When the gas-phase reaction Ti(NMe2)3(OEt) → Ti(NMe2)3 + OEt is calculated with a collision-limit estimate on PBE0-D3(BJ) (remark: not checked against measurements), the upper bound on log10(k∞/s⁻¹) at 200 °C is -26.5, the upper bound on log10(k∞/s⁻¹) at 300 °C is -18.4 and the upper bound on log10(k∞/s⁻¹) at 400 °C is -12.8.

When the gas-phase reaction GaMe2(NHtBu) → GaMe2 + NHtBu is calculated with a collision-limit estimate on ωB97M(2)//PBE0-D3(BJ) (remark: not checked against measurements), the upper bound on log10(k∞/s⁻¹) at 200 °C is -21.0, the upper bound on log10(k∞/s⁻¹) at 300 °C is -13.8 and the upper bound on log10(k∞/s⁻¹) at 400 °C is -8.8.